DFT results

## GaS2 [#2]
r2SCAN+rVV10 results
mass density: 3.34 g/cm³
decomposition energy ΔEd (compound minus competing phases): 118 meV atom⁻¹
cohesive energy per atom: 3.62 eV atom⁻¹

## NaZnAl [#74]
r²SCAN results
mass density: 3.34 g/cm³
decomposition energy ΔEd (compound minus competing phases): 20 meV atom⁻¹
cohesive energy per atom: 2.07 eV atom⁻¹
N(EF): 0.27 per eV per atom

## NaCu2Te2 [#164]
r2SCAN+rVV10 results
mass density: 5.84 g/cm³
decomposition energy ΔEd (compound minus competing phases): 9 meV atom⁻¹
cohesive energy per atom: 3.27 eV atom⁻¹
N(EF): 0.56 per eV per atom

## LaZnSn [#194]
r²SCAN results
mass density: 6.80 g/cm³
decomposition energy ΔEd (compound minus competing phases): -90 meV atom⁻¹
cohesive energy per atom: 3.66 eV atom⁻¹
N(EF): 0.15 per eV per atom

## Tm3Sb5O12 [#217]
r²SCAN results
mass density: 7.15 g/cm³
decomposition energy ΔEd (compound minus competing phases): -41 meV atom⁻¹

## Ni2V2O7 [#14]
r2SCAN+U results
mass density: 4.40 g/cm³
decomposition energy ΔEd (compound minus competing phases): -5 meV atom⁻¹

## Ti2Sn3 [#64]
r²SCAN results
mass density: 7.17 g/cm³
decomposition energy ΔEd (compound minus competing phases): -12 meV atom⁻¹
cohesive energy per atom: 4.13 eV atom⁻¹
N(EF): 0.39 per eV per atom

## Y5Pt2O12 [#12]
r²SCAN results
mass density: 6.77 g/cm³
decomposition energy ΔEd (compound minus competing phases): 33 meV atom⁻¹
cohesive energy per atom: 6.27 eV atom⁻¹
N(EF): 0.29 per eV per atom

## Zn4OS3 [P-43m]
r²SCAN results
mass density: 4.47 g/cm³
decomposition energy ΔEd (compound minus competing phases): 79 meV atom⁻¹
cohesive energy per atom: 3.27 eV atom⁻¹

## GaTaBr8 [#63]
r²SCAN results
mass density: 4.22 g/cm³
decomposition energy ΔEd (compound minus competing phases): -2 meV atom⁻¹
cohesive energy per atom: 3.17 eV atom⁻¹

## KCu(CO3)F [Pmc21]
r²SCAN results
mass density: 3.35 g/cm³
decomposition energy ΔEd (compound minus competing phases): -17 meV atom⁻¹
cohesive energy per atom: 4.82 eV atom⁻¹

## SrZrGeO5 [C2/c]
r²SCAN results
mass density: 4.87 g/cm³
decomposition energy ΔEd (compound minus competing phases): -6 meV atom⁻¹
cohesive energy per atom: 6.18 eV atom⁻¹

## YScO2 [#166]
r²SCAN results
mass density: 4.12 g/cm³
decomposition energy ΔEd (compound minus competing phases): 68 meV atom⁻¹
cohesive energy per atom: 6.62 eV atom⁻¹

## Y2Ge5 [#59]
r²SCAN results
mass density: 6.10 g/cm³
decomposition energy ΔEd (compound minus competing phases): 38 meV atom⁻¹
cohesive energy per atom: 4.50 eV atom⁻¹
N(EF): 0.33 per eV per atom

## Th3C2O [#71]
r2SCAN+rVV10 results
mass density: 11.16 g/cm³
decomposition energy ΔEd (compound minus competing phases): 4 meV atom⁻¹
cohesive energy per atom: 7.59 eV atom⁻¹
N(EF): 0.40 per eV per atom

## Zn3Mn3(AsO4)4 [#14]
r2SCAN+U results
mass density: 4.56 g/cm³
decomposition energy ΔEd (compound minus competing phases): 37 meV atom⁻¹